Calculated properties

zinc-blende Si0.5Ge0.5, B at the Ge position complexed with a F interstitial (B_Ge–F_i), an ordered alloy, charge -1, spin 1/2, about Cs symmetry, nucleus: F with 1 Si at 1.65 Å, part of the defect, 2.24 Å from the atom with the most spin by hybrid DFT (HSE06) (remark: this charge is never the stable one; probably depends on the cell's size; in a test radical the isotropic part was over 25% off the all-electron value) → principal fluorine-19 hyperfine coupling closest to zero 399 MHz, principal value of A(¹⁹F) with the second-largest magnitude 400 MHz, ¹⁹F principal hyperfine coupling constant (largest in magnitude) 462 MHz, AFC^core(¹⁹F) -6.62 MHz